Calculated properties

With PET-OMat-S (machine-learned potential), we obtain for K₄SSe (P4/mmm) a compression modulus of 18 GPa.
Calculations on NiAu4Ag (P4/mmm) with BEEF-vdW (remark: without LO-TO splitting) yield an ω_max(Γ) of 194 cm⁻¹.
With PET-OMat-S (machine-learned potential), we obtain for FeSi-type PtAl a V/N of 15 A^3/atom.
With r2SCAN, we obtain for Ba₂Y₂Ag₂S₂TeSe₃ (Cm) a ⟨ε∞⟩ of 6.602 and a n_avg (long-wavelength limit, mean over directions) of 2.569.
Calculations on MgSbS₂Br (C2/m) with HSE06 yield an average nearest-neighbor distance around Br (CN = 2) of 2.627 Å.
With HSE06, we obtain for KRb₃Pd₂H₄ (Amm2) (-1.6% [010] uniaxial strain) a V/N of 23 A^3/atom.
Calculations on In₅N₄P (R3m) (at a pressure of 20 GPa) with HSE06 yield a V/N of 15 A^3/atom.
Calculations on CsLaPbF₆ (P3) with PBEsol yield a mh* (harmonic average over directions) of 2.843 mₑ, a Hill-averaged shear modulus GH of 20.13 GPa, a Hill Young's modulus EH of 53.56 GPa, a second-order elastic constant C11 of 77.71 GPa and a second-order elastic constant C12 of 39.87 GPa.
Calculations on Hg₄SSeTe₂ (I4̄2m) (-2.4% [110] uniaxial strain) with r2SCAN yield a V/N of 31 A^3/atom.
Calculations on Rb₄SSe (P4/mmm) with TM yield a V/N of 40 A^3/atom.
With MACE-MPA-0 (machine-learned potential), we obtain for W₂Ti₂GeSi₇ (P4mm) a formation energy per atom of -0.4 eV per atom.
Calculations on CaLaAgCu (F4̄3m) with r2SCAN+D3(BJ) (remark: doubtful: it includes the strain energy of another functional's geometry) yield a formation energy per atom of -0.2 eV per atom.
Calculations on WNb5C6 (P-6m2) with r2SCAN yield a V/N of 11 A^3/atom.
Calculations on Li₂Ga₂Se₃Te (C2) with HSE06 yield a lowest zone-centre optic mode frequency (negative when imaginary) of 67.87 cm⁻¹.
Calculations on NaTlCdS₂ (C2/m) with r2SCAN yield a static dielectric constant ε0 of 15.
With r2SCAN, we obtain for cubic spinel cadmium indate (+2.4% biaxial strain in (111), no Poisson relaxation) a lowest zone-centre optic mode frequency (negative when imaginary) of 88.30 cm⁻¹.
Calculations on Na₃Ag₂AuC₆ (C2/m) with HSE06 yield an average nearest-neighbor distance around Ag (CN = 2) of 2.046 Å.
With HSE12s, we obtain for Al₃PSb₂ (I4̄m2) (at a pressure of 3 GPa) a theoretical direct band gap of 1.431 eV.
With HSE06, we obtain for TiCuPtAl (F4̄3m) a theoretical energy gap of 0.0 eV.
With PBEsol, we obtain for LaRh₂SiAs (I4mm) (remark: without LO-TO splitting) an ω_max(Γ) of 340 cm⁻¹.
With PBEsol, we obtain for ReIr₃ (P6₃/mmc) (remark: without LO-TO splitting) an ω_max(Γ) of 202 cm⁻¹.
Calculations on CsTlZrF₆ (P312) with PBEsol yield a theoretical direct band gap of 5.352 eV.
Calculations on Mg2CdZn2Se5 (R3m) (+1% biaxial strain in the (0001) plane) with PBEsol+D3(BJ) yield a V/N of 25 A^3/atom.
Calculations on Sb6WO12 (R-3) with MS0 (remark: doubtful) yield a mh* (harmonic average over directions) of 1.256 mₑ.
With r2SCAN, we obtain for Ag₂CdGeCl₆ (R3) a lowest zone-centre optic mode frequency (negative when imaginary) of 34.77 cm⁻¹, a ⟨ε∞⟩ of 4.260, a n_avg (long-wavelength limit, mean over directions) of 2.064 and a Δn (ne − no) of -0.026.
With GFN1-xTB (tight binding), we obtain for In3GaN4 (P-43m) a ΔH_mix relative to GaN (F4̄3m) and InN (F4̄3m) of -39.69 meV/atom.
Calculations on BaSrCa₂O₂Te₂ (P3m1) (+3.6% biaxial strain in (0001), no Poisson relaxation) with r2SCAN (remark: without LO-TO splitting) yield an ω_max(Γ) of 539 cm⁻¹.
Calculations on CrCdGaF₆ (P312) with HSE06 (remark: without LO-TO splitting) yield an ω_max(Γ) of 510 cm⁻¹.
With HSE06, we obtain for MgZrZn₂ (P4/mmm) a theoretical energy gap of 0.0 eV.
Calculations on WMoPt₂ (I4/mmm) with r2SCAN yield a density of 18.29 g cm⁻³, a ⟨dNN⟩ of 2.714 Å, a unit-cell parameter a of 3.838 Å, a cell parameter along the c axis of 8.263 Å and a smallest separation between any tungsten atom and another atom of 2.714 Å.
Calculations on CdZn₄O₅ (R3m) ((0001)-plane biaxial strain: +2%) with MACE-MPA-0 (machine-learned potential) (remark: without LO-TO splitting) yield an ω_max(Γ) of 528 cm⁻¹.
With r2SCAN, we obtain for Cu4AlGaS6 (Cm) a V/N of 18 A^3/atom.